Computed values

YGaSe3 in Pnma by MACE-MPA-0+D3(BJ) (machine-learned potential) → minimum optical phonon frequency ω_min at the Γ point (imaginary modes negative) -45.78 cm-1
Ag7In in Pmmm, No. 47 by r2SCAN → bulk modulus B_0 96 GPa